Computed values

Formula & Symmetry & System & Functional & Remark & Result \\
\hline
CdZnS2 & P-4m2 & - & PBEsol & - & hole effective mass m$_{h}$* harmonically averaged over directions 0.332 m₀ \\
Zn2AsBr & - & sheet & LDA & doubtful & workfunction 4.38 eV \\
In$_{3}$AsSb$_{2}$ & #156 & - & PBEsol & - & unit cell dimension a 4.512 Å; c-axis length 11.06 Å; D$_{calc}$ 5.646 g/cm3; ⟨d$_{NN}$⟩ 2.728 Å; mean As–neighbor distance (4 nearest neighbors) 2.698 Å \\
calcite-type cadmium carbonate & - & - & HSE06@PBE & - & calculated E$_{gap}$ 4.67 eV \\